Simulation summary

When a free-standing 0.69 nm thick (100) film of NbAs in I41md (4 atomic layers, with 2.4 O atoms/nm² adsorbed in an ordered layer on the top face, 300 K, current along [010]) is calculated with PBEsol on rescaled r2SCAN geometries (remark: not checked against measurements; a slightly lower magnetic state may exist), the ballistic Landauer conductance per width is 2.94 G₀/nm, the area-normalized ballistic conductance is 0.331 ×10¹⁵ S/m², the ballistic conductance per unit area relative to bulk is 6.10 and the ratio of electrical conductivity to that of the bulk for a common constant relaxation time is 2.41.
When a freestanding 0.72-nm-thick (0001)-oriented thin film of TaN (tantalum mononitride) in P$\bar{6}$m2 (conduction along [1$\bar{1}$00] at 300 K, ordered array of 6.7 fluorine adatoms per nm² on the upper face of 5 atomic layers ending in tantalum on both sides) is calculated with PBEsol on rescaled r2SCAN geometries (remark: not checked against measurements; functionals differ widely on its moments), the ballistic Landauer conductance per width is 4.62 G₀/nm, the area-normalized ballistic conductance is 0.498 ×10¹⁵ S/m², the ballistic conductance per unit area relative to bulk is 10.7, the ratio of electrical conductivity to that of the bulk for a common constant relaxation time is 9.75 and the G$_{bal}$/G$_{bal}$,clean along the same crystal direction is 0.565.
We ran RPBE on rescaled r2SCAN geometries on a freestanding 1.55-nm-thick (111)-oriented thin film of NiSi$_2$ (nickel disilicide) in Fm$\bar{3}$m (atomic layers: 15, termination: Si on Ni (both faces), unrelaxed first interlayer spacing: 0.78 Å, temperature: 300 K, current direction: [1$\bar{2}$1]) (remark: not checked against measurements) and found that its width-normalized ballistic conductance at ΔE$_F$ = -0.2 eV is 7.90 G₀/nm.
We ran PBEsol on rescaled r2SCAN geometries on a free-standing 1.11 nm thick (001) film of Al3Hf in I4/mmm (D022 structure, 5 atomic layers, both faces Al-terminated, 300 K, current along [110]) (remark: not checked against measurements) and found that its width-normalized ballistic conductance at ΔE$_F$ = -0.2 eV is 6.22 G₀/nm, its width-normalized ballistic conductance at ΔE$_F$ = -0.1 eV is 6.29 G₀/nm, its width-normalized ballistic conductance at ΔE$_F$ = +0.1 eV is 6.78 G₀/nm and its width-normalized ballistic conductance at ΔE$_F$ = +0.2 eV is 5.84 G₀/nm.